Computed values

When a Te dopant on an As site next to a Ga vacancy in GaAs (q = -2) is calculated with r²SCAN (remark: such values missed their lab check, which had only other elements; one k-point can split like atoms by about 0.3 eV), the mean initial-state Ga 2p binding energy shift of 3 atoms at 3.2 Å from the defect centre, relative to the pristine crystal is -0.27 eV, the mean initial-state Ga 2p binding energy shift of 6 atoms at 4.1 Å from the defect centre, relative to the pristine crystal is -0.58 eV, the initial-state chemical shift of the gallium 2p binding energy for one atom 4.8 Å from the centre of the defect, referenced to the perfect lattice is -0.61 eV and the mean initial-state Ga 2p binding energy shift of 2 atoms at 4.9 Å from the defect centre, relative to the pristine crystal is -0.62 eV.
When an Ag dopant on a Ga site in GaN (q = -2) is calculated with r²SCAN (remark: such values missed their lab check, which had only other elements), the mean initial-state Ga 2p binding energy shift of 3 atoms at 3.1 Å from the defect centre, relative to the pristine crystal is -0.90 eV and the mean initial-state Ga 2p binding energy shift of 8 atoms at 3.2 Å from the defect centre, relative to the pristine crystal is -0.94 eV.